Computed values

## the second intermediate in the aqueous cleavage of the Si-N bond of Si(NHSiH3)(OH)2-NHSiH3 (a cluster model of silicon nitride) by HF with H3O⁺, 3 further explicit waters, etchant at 1 mol/L, its parts already together, associative path; at this point: adduct
B3LYP-D4/C-PCM results
bond angle between the newly attached and departing groups: 176 °

## the intermediate in the aqueous cleavage of the Si-O bond of Si(OH)3-OTi(OH)3 (a cluster model of a silicate of Ti) by HF2⁻, 3 further explicit waters, etchant at 1 mol/L, associative path; at this point: adduct
B3LYP-D4/C-PCM results
bond angle between the newly attached and departing groups: 179 °